Simulation summary

Compound & Symmetry & Theory & Result & measured \\
\hline
ordered W$_{0.5}$Mo$_{0.5}$Se$_{0.5}$S$_{1.5}$ & P3m1 & PBE+D3(BJ) & ρ 7.026 g cm⁻³; mean nearest-neighbor separation 2.425 Å; cell parameter a 3.181 Å; unit-cell parameter c 12.27 Å; mean interatomic distance between selenium and its 3 nearest neighbouring atoms 2.518 Å; mean interatomic distance between sulfur and its 3 nearest neighbouring atoms 2.408 Å & - \\
KAgHN & R3m & DFT-PBE & ρ 3.882 g cm⁻³; mean nearest-neighbor separation 1.769 Å; average distance from K to the nearest atom 2.577 Å; average distance from Ag to the nearest atom 2.421 Å & - \\
kesterite-type Cu$_{2}$ZnSiSe$_{4}$ & - & DFT-PBE & ρ 5.088 g cm⁻³; mean nearest-neighbor separation 2.381 Å; mean interatomic distance between zinc and its 4 nearest neighbouring atoms 2.480 Å & Cu2ZnSiSe4 (orthorhombic wurtz-stannite, Pmn21): density 5.25 g/cm³ (calculated from X-ray cell) \\
CoNi$_{3}$Ag$_{4}$Cu$_{8}$ & P3m1 & DFT (r2SCAN) & ρ 9.483 g cm⁻³; mean nearest-neighbor separation 2.529 Å; cell parameter a 5.286 Å; unit-cell parameter c 8.500 Å; mean interatomic distance between cobalt and its 12 nearest neighbouring atoms 2.631 Å; mean interatomic distance between nickel and its 12 nearest neighbouring atoms 2.625 Å & - \\
ordered Ba$_{0.5}$Ca$_{0.5}$Hf$_{0.25}$Ti$_{0.75}$O$_{3}$ & P$\bar{4}$ & DFT (LDA) & ρ 6.006 g cm⁻³; mean nearest-neighbor separation 2.075 Å; cell parameter a 5.499 Å; unit-cell parameter c 7.944 Å; mean interatomic distance between titanium and its 6 nearest neighbouring atoms 1.958 Å; mean interatomic distance between hafnium and its 6 nearest neighbouring atoms 2.048 Å & - \\
Pb4SeS3 & Pm-3m & DFT-PBE & ρ 7.460 g cm⁻³; mean nearest-neighbor separation 3.034 Å; cell parameter a 6.068 Å; mean interatomic distance between selenium and its 6 nearest neighbouring atoms 3.034 Å; mean interatomic distance between sulfur and its 6 nearest neighbouring atoms 3.034 Å & - \\
ordered LuTa$_{0.5}$Nb$_{0.5}$O$_{4}$ & P2 & DFT-PBE & ρ 8.242 g cm⁻³; mean nearest-neighbor separation 1.976 Å; cell length b 5.727 Å; unit-cell parameter c 5.250 Å; conventional-cell β 93.83 deg & - \\
Pd$_{5}$PtGa$_{2}$ & I4/mmm & DFT-PBE & ρ 11.89 g cm⁻³; mean nearest-neighbor separation 2.771 Å; cell parameter a 5.542 Å; unit-cell parameter c 7.878 Å; mean interatomic distance between platinum and its 12 nearest neighbouring atoms 2.776 Å; mean interatomic distance between palladium and its 12 nearest neighbouring atoms 2.776 Å & - \\
Mg4Zn3CdTe8 & R3m & DFT-PBEsol & ρ 4.722 g cm⁻³; mean nearest-neighbor separation 2.689 Å; cell parameter a 8.899 Å; unit-cell parameter c 21.94 Å; mean interatomic distance between cadmium and its 4 nearest neighbouring atoms 2.798 Å; mean interatomic distance between zinc and its 4 nearest neighbouring atoms 2.667 Å & - \\
Sn$_{4}$Ge$_{8}$SeS$_{3}$Te$_{8}$ & P3m1 & DFT-PBE & ρ 5.609 g cm⁻³; mean nearest-neighbor separation 2.814 Å; cell parameter a 8.406 Å; unit-cell parameter c 10.89 Å; mean interatomic distance between selenium and its 6 nearest neighbouring atoms 2.978 Å; mean interatomic distance between sulfur and its 6 nearest neighbouring atoms 2.943 Å & - \\
ordered Al$_{0.75}$Ga$_{0.25}$P & P$\bar{4}$3m & DFT-PBE & ρ 2.732 g cm⁻³; mean nearest-neighbor separation 2.383 Å; cell parameter a 5.506 Å; mean interatomic distance between aluminum and its 4 nearest neighbouring atoms 2.382 Å; mean interatomic distance between gallium and its 4 nearest neighbouring atoms 2.391 Å & - \\
ordered Ag$_{2}$PbSi$_{0.5}$Ge$_{0.5}$S$_{4}$ & C2 & DFT-PBEsol & ρ 5.391 g cm⁻³; mean nearest-neighbor separation 2.320 Å; cell parameter a 7.405 Å; cell length b 14.20 Å; unit-cell parameter c 7.048 Å; conventional-cell β 90.09 deg & - \\